Calculated properties

Rh/Rh(100) at 530 K and 0.02 ML/s was studied in PBE hop and exchange barriers with kinetic Monte Carlo, where its atoms swapped into the seed equals 0.0 %.
Within PBE hop and exchange barriers with kinetic Monte Carlo, Pd/Pd(100) at 380 K and 0.2 ML/s is found to have an atoms swapped into the seed of 0.0 %.
Within PBE hop and exchange barriers with kinetic Monte Carlo, Cu/Cu(100) at 380 K and 1.5 ML/s is found to have an atoms swapped into the seed of 0.0 %.
Au on Pd(100) at +2% strain, at 330 K and 0.03 ML/s was studied in PBE hop and exchange barriers with kinetic Monte Carlo, where its atoms swapped into the seed equals 0.1 %.
Ag/Ag(100) at 390 K and 100 ML/s was studied in PBE hop and exchange barriers with kinetic Monte Carlo, where its atoms swapped into the seed equals 0.0 %.